DFT results

interstitial hydrogen near the interface between Si4O5N2 and Si(001), 8.2 Å into the Si from interface 2, bonded to 2 Si at charge +1, bonded to 1 Si at charge -1, Fermi level at the VBM of Si, against H2 molecules / HISS (remark: one site in one model; not checked against measurements) / E^f (q = +1) 0.61 eV / E^f (q = 0) 1.78 eV / E^f (q = -1) 2.83 eV
Ru [P63/mmc], Ir on Ru's site at the coherent twin boundary on (10-12) / DFT (r2SCAN) (remark: not checked against measurements) / segregation energy at the smaller site in the fault plane (negative = bound) 0.070 eV / ΔE_seg (most favorable site near the fault, negative = segregation favored) 0.016 eV
FSG dielectric (SiOF) with [F] = 7 at.% (Si36F8O68), reaction Si-F + NH3 → Si-NH2 + HF of one molecule with one Si-F bond, one bond (1.58 Å) selected as representative, nearest neighbors of the attacked Si: F 1.58 Å, O 1.60 Å, O 1.62 Å, O 1.62 Å, leaving F bonded to 1 Si / transition-state theory on r²SCAN+rVV10 (remark: not checked against measurements; the glass is a bond-switching model; no tunnelling or back reaction) / log10 of the frequency factor in s⁻¹ at 900 °C, zero-point term included 10.5
the reaction CHCHCHCHC(CH)O* + O* → CHCHCHCHC(C)O* + OH* on Ir(211) / harmonic transition-state theory on RPBE//rev-vdW-DF2 / log10 k_fwd (s⁻¹ per site, unit coverages) at 200 °C -2.4 / log10 k_fwd (s⁻¹ per site, unit coverages) at 300 °C 0.4 / log10 k_fwd (s⁻¹ per site, unit coverages) at 400 °C 2.3 / log10 of the reverse reaction rate per site in s⁻¹ at unit coverages and 300 °C -1.3
the gas-phase dissociation BBr2(SH) → BBr(SH) + Br / PBE0-D3(BJ)//ωB97X-D3(BJ) (remark: not checked against measurements) / BDE at 0 K 4.18 eV
the gas-phase dissociative electron attachment e⁻ + InCpMe2 → InCpMe + CH3⁻ / r²SCAN-D4//ωB97X-D3(BJ) (remark: not checked against measurements) / thermochemical threshold at 0 K 2.35 eV
bare (111) face of copper, reaction [I]* + HfCp(NMe2)3 → NMe2* + [I]Hf(C5H5)(NMe2)2 (HfCp(NMe2)3 = (cyclopentadienyl)tris(dimethylamido)hafnium) at a full inhibitor layer of iodoethane (bound by EtI → C2H5* + I*; 2.7 per nm²), lateral cell area: 1.48 nm² / optB88-vdW//r²SCAN+rVV10 (remark: not checked against measurements; from a constrained structure, not a true saddle) / transition-state energy referenced to the reactants at infinite separation 1.06 eV / activation barrier from the adsorbed state 2.01 eV
C40 NbSi2 [P6222], (11-20) top surface, current along [0001], single crystal with fully diffuse surfaces / r²SCAN + a Boltzmann size-effect model (remark: not checked against measurements; its bulk resistivity comes from a calculation that missed its lab check) / film resistivity ρ at t = 5 nm, T = 295 K 31.4 micro-ohm cm / film resistivity ρ at t = 10 nm, T = 295 K 26.1 micro-ohm cm / film resistivity ρ at t = 20 nm, T = 295 K 23.5 micro-ohm cm
2nd intermediate in Y-O cleavage with HF2⁻(aq) as the etching species and the Y(OH)F(H2O)-OY(OH)2(H2O) cluster standing in for Y2O3, 3 further explicit waters, etchant at 1 mol/L, a path on which the metal first binds the new group; at this point: with the bond whole and a new group other than water on the metal / B3LYP-D4/C-PCM / Y–O_LG distance (LG: leaving group) 2.314 Å
gas-phase reaction SnCl3(OEt) → SnHCl3 + MeCHO / ωB97M-V//PBE0-D3(BJ) (remark: not checked against measurements) / ΔH‡ (298 K), one step 205.2 kJ mol⁻¹ / one-step activation free energy at 298 K and 1 bar 206 kJ mol⁻¹ / one-step activation free energy at 500 K and 1 bar 206 kJ mol⁻¹ / one-step activation free energy at 700 K and 1 bar 206 kJ mol⁻¹
H-terminated Si(100)-(2×1), one H per surface dimer atom, reaction Si-H* + Hacac → Si-acac* + H2 (Hacac = acetylacetone (enol)), lateral cell area: 1.18 nm² / rev-vdW-DF2//r²SCAN+rVV10 (remark: r2SCAN+rVV10 missed its lab check on barriers; a higher saddle may lie on the way) / activation barrier from the adsorbed state 1.25 eV / transition-state energy referenced to the reactants at infinite separation 0.89 eV
surface species AlH2(pentane-2,4-dionato) on aluminum/scandium-terminated Al3Sc(111), acac: acetylacetonate / rev-vdW-DF2 / shortest Al(adsorbate)–Al(surface) bond length 3.11 Å / shortest Al–Sc bond length between adsorbate and surface 3.32 Å / shortest O–Al bond length between adsorbate and surface 1.91 Å / shortest C–Al bond length between adsorbate and surface 2.42 Å / shortest C–Sc bond length between adsorbate and surface 2.62 Å / shortest H–Sc bond length between adsorbate and surface 2.05 Å
gas-phase dissociative electron attachment e⁻ + H2 → H⁻ + H, parent molecule: hydrogen / ωB97M-V//ωB97X-D3(BJ) (remark: not checked against measurements) / thermochemical threshold at 0 K 3.64 eV
amorphous InGaZnO_x (In/Ga/Zn molar ratio 1/2/1), Ga atom (bonded to 5 O; 3.82 Å from the defect) at interstitial H (charge +1; as a hydroxyl; nearest metals Ga at 2.4 Å, Ga at 2.4 Å, Ga at 2.7 Å, Ga at 2.8 Å and Ga at 3.2 Å) / HSE06 on r²SCAN geometries (remark: such values missed their lab check; a learned potential made the glass; includes a lasting rearrangement of the glass) / NQCC C_Q for Ga-71 17.1 MHz
rock salt AlN with Mg on 8.33% of the cation sites and Hf on 8.33% of the cation sites, stress-free, one quasi-random Al40Mg4Hf4N48 cell / HSE06 on r²SCAN+rVV10 geometries (remark: not checked against measurements) / valence band top measured from that of the wurtzite phase, using anion alignment 0.50 eV / ΔEc relative to wurtzite (anion-aligned) -0.04 eV
regular O site near the interface between amorphous InGaZnO4 and amorphous Al2O3 on top of it, 2.0 Å into the amorphous Al2O3 from interface 2, total charge +1, reaction: O-H → H on another O, sought towards the channel's middle / r²SCAN + transition-state theory with a kT/h prefactor (remark: one path at one site in one model; not checked against measurements) / log10 of the forward rate constant (s⁻¹) from the ZPE-corrected barrier at 125 °C 10.1 / log10 of the forward rate constant (s⁻¹) from the ZPE-corrected barrier at 400 °C 11.5